Y2In2GaN5 (R-3m), -0.75% biaxial strain in the (10-10) plane by r²SCAN => strain energy per atom 1.277 meV atom⁻¹, average in-plane stress (σxx + σyy)/2 (tensile > 0) -2.218 GPa
CoRh2Pt (I-4m2, no. 119), lattice fixed to that of RuRh2Pt by HSE => magnetic moment 0.95 μB per atom
WTi4C5 (I4/m, no. 87) by PET-OMAD-S (machine-learned potential) (remark: without LO-TO splitting) => maximum zone-center phonon frequency (no LO-TO splitting) 676 cm⁻¹
ordered CdS0.75Se0.25 (Cm, no. 8) by HSE => calculated E_gap 1.83 eV